Calculated properties

Q: What does DFT-r2SCAN give for ZrSi₂O₆ (#15)?
A: The static εr is 7.

Q: What does r²SCAN, with HSE06's ε∞ give for YTiRuO₆ (#12)?
A: The static εr is 31.

Q: What does r²SCAN+rVV10 give for Zr₃SeS₅ (#31)?
A: The static εr is 32.

Q: What does DFT-r2SCAN give for YAl₃N₄ (#186)?
A: The static εr is 10.

Q: What does r²SCANh give for BiTaOF₆ (#39)?
A: The static εr is 21.

Task: estimate the DFT-r2SCAN result for Rb₂ZrAs₂ (#72).
Answer: static εr 12

Q: What does DFT-r2SCAN give for MgAl3GeN5 (C2221)?
A: The static εr is 8.

Task: estimate the r²SCAN0 result for CsAlO₂ (cesium aluminate) (#139).
Answer: static εr 6

Task: estimate the PBE0 result for CaCl2 (Fm-3m).
Answer: static εr 10
Measurements on CaCl2 (deformed rutile, Pnnm) find a static permittivity of 10.5.

Q: What does r²SCANh give for Li5Cu3Ti3GeO12 (P-1)?
A: The static εr is 20.

Task: estimate the DFT-r2SCAN result for TlLaO₃ (#185).
Answer: static εr 16

Task: estimate the DFT-r2SCAN result for CaMg₅Ta₂O₂N₆ (#6).
Answer: static εr 30

Q: What does DFT-r2SCAN give for Ba2MoO5 (P4mm)?
A: The static εr is 17.

Task: estimate the DFT-r2SCAN result for Ba₃SrZr₄O₁₂ (#137).
Answer: static εr 53

Task: estimate the DFT-r2SCAN result for N-phase sodium niobium oxide.
Answer: static εr 39
Measurements on NaNbO3 (Pbcm) find a static permittivity of 260 (298 K, at 1 kHz).

Task: estimate the DFT-r2SCAN result for RbBiS₂ (#166).
Answer: static εr 50

Q: What does r²SCAN+U, with HSE06's ε∞ give for AlCr2V3O12 (C2/m)?
A: The static εr is 28.

Task: estimate the r²SCAN+rVV10 result for Sc2Sn3Te6 (C2/m).
Answer: static εr 119

Q: What does r²SCAN+U give for Nb₃V₅O₂₀ (#75)?
A: The static εr is 37.

Task: estimate the DFT-r2SCAN result for Y₂Zr₃O₉ (#2).
Answer: static εr 38

Task: estimate the DFT-r2SCAN result for AcN (actinium nitride) (#186).
Answer: static εr 14

Task: estimate the PBEsol+U result for AlCr₂Nb₃O₁₂ (#13).
Answer: static εr 24

Task: estimate the DFT-r2SCAN result for LiBiS2 (Pnma).
Answer: static εr 18

Task: estimate the PBE0 result for SrCa5O6 (C2/m).
Answer: static εr 15

Task: estimate the HSE06+D3 result for zinc-blende InP (F-43m).
Answer: static εr 12
Experimentally, it has a static permittivity of 12.5 (300 K).

Task: estimate the r²SCANh result for MgCdO₂ (#166).
Answer: static εr 14

Q: What does r²SCAN, with HSE06's ε∞ give for NiTa₂O₆ (nickel tantalate) (#60)?
A: The static εr is 39.
In the lab, NiTa2O6 (P42/mnm) shows a static permittivity of 25 (ceramic, at microwave frequency).